DFT results

[revM11] w-BN, -0.5% (11-20) biaxial strain: theoretical electronic band gap = 11.9 eV [expt.: unstrained BN (hexagonal, P63/mmc): band gap 6.4 eV (approximate)]
[PET-MAD-S 1.6 (machine-learned potential)] HfRhPdAg in No. 47: atomic volume = 16 Å^3/atom
[r2SCAN+rVV10] D019 MoCo3 in P63/mmc: density of states within about 0.2 eV of the Fermi energy = 0.641 states/eV per atom, spin polarization ratio near the Fermi energy = 22.29 %, max. atomic spin moment ms = 0.788 Bohr magnetons
[mBEEF] YTiNO2 in No. 24: formation energy per atom = -3.0 eV per atom
[DFT (r2SCAN)] α-YSF in No. 129: theoretical smallest direct gap = 1.770 eV
[DFT-LDA] TaWIr6 in P4/mmm: formation energy per atom = -0.5 eV per atom
[WC] Ti2VC in No. 194: density of states within about 0.2 eV of the Fermi energy = 1.097 states/eV per atom
[DFT (r2SCAN)] Pt3Ni2Cd in No. 123: density of states within about 0.2 eV of the Fermi energy = 0.754 states/eV per atom, spin polarization ratio near the Fermi energy = -58.86 %, max. atomic spin moment ms = 0.979 Bohr magnetons
[r2SCAN+D3(BJ)] AgZrSe2 in No. 164: formation energy per atom = -1.0 eV per atom
[DFT (PBEsol)] La2AuAg3 in Pmm2, at 4 GPa: density of states within about 0.2 eV of the Fermi energy = 0.892 states/eV per atom
[HSEsol] CsScSe2 in No. 15: theoretical smallest direct gap = 3.031 eV
[optB88-vdW] FrTlInCl3 in No. 65 (remark: doubtful: it includes the strain energy of another functional's geometry): formation energy per atom = -1.4 eV per atom
[DFT (PBEsol)] Bi2S3 in No. 167, uniaxial strain ∥ [0001]: +1.6%, transverse dimensions constant (remark: without LO-TO splitting): ω_max(Γ) = 278 cm⁻¹
[HSE03+SOC] CoNiGeSi in No. 31: theoretical electronic band gap = 0.0 eV
[PET-OMat-S (machine-learned potential)] Sc2CuGa3 in No. 156 (remark: without LO-TO splitting): ω_max(Γ) = 256 cm⁻¹
[vdW-DF-cx] L10 FePt in P4/mmm, on the lattice of RuPt: theoretical electronic band gap = 0.0 eV